As2S9 (space group R32)
functional: r²SCAN
mean atomic volume: 37.1 Å³/atom

mercury molybdenum selenide Hg3Mo8Se16 (space group P-3m1)
functional: r²SCAN+rVV10
mean atomic volume: 22.3 Å³/atom

TaP (space group I41md)
functional: r²SCAN
mean atomic volume: 15.7 Å³/atom

Ba2AsF (space group Pbca)
functional: HSE06+D3
mean atomic volume: 29.1 Å³/atom

CaFe3Ni2 (space group P6/mmm)
functional: r²SCAN
mean atomic volume: 14.7 Å³/atom

NaSrTeF (space group P4/nmm)
functional: r²SCAN
mean atomic volume: 24.8 Å³/atom

YBi22MoAs8Te24 (space group Cm)
functional: r²SCAN+rVV10
mean atomic volume: 33.2 Å³/atom

magnesium aluminum vanadium oxide MgAlVO4 (space group P4122)
functional: r²SCAN
mean atomic volume: 10.0 Å³/atom

ThSnN (space group P4/nmm)
functional: r²SCAN
mean atomic volume: 23.2 Å³/atom

rhodium hafnium germanide Rh2HfGe (space group I4/mmm)
functional: r²SCAN
mean atomic volume: 15.3 Å³/atom

calcium yttrium selenide Ca2Y2Se5 (space group P-3m1)
functional: r²SCAN+rVV10
mean atomic volume: 27.2 Å³/atom

Ge2NbN2 (space group P63/mmc)
functional: r²SCAN
mean atomic volume: 13.2 Å³/atom

Cs2Ir5O10 (space group Amm2)
functional: r²SCAN
mean atomic volume: 17.4 Å³/atom

rubidium sodium palladium phosphide RbNa2Pd3P2 (space group R-3m)
functional: r²SCAN
mean atomic volume: 21.5 Å³/atom

Li3In3SiTe4Se4 (space group Pc)
functional: r²SCAN+rVV10
mean atomic volume: 29.7 Å³/atom

zirconium germanide Zr5Ge3 (space group P63/mcm)
functional: r²SCAN
mean atomic volume: 19.9 Å³/atom

Zn2SeS (space group P-4m2)
functional: r²SCAN
mean atomic volume: 21.1 Å³/atom

LaPdSbO (space group P4/nmm)
functional: r²SCAN
mean atomic volume: 20.6 Å³/atom

Al4SiS8 (space group F-43m)
functional: r²SCAN+rVV10
mean atomic volume: 18.1 Å³/atom

NiZn3 (space group I4/mmm)
functional: r²SCAN
mean atomic volume: 12.6 Å³/atom

calcium carbide Ca2C3 (space group C2/m)
functional: r²SCAN+rVV10
mean atomic volume: 14.4 Å³/atom

Nd-Pd-Pb compound Nd2Pd2Pb (space group P4/mbm)
functional: r²SCAN
mean atomic volume: 24.1 Å³/atom

K2BaO2 (space group P-3m1)
functional: r²SCAN
mean atomic volume: 21.2 Å³/atom

Cu8Cd3AlSn3MoSe12S4 (space group Pm)
functional: r²SCAN
mean atomic volume: 23.1 Å³/atom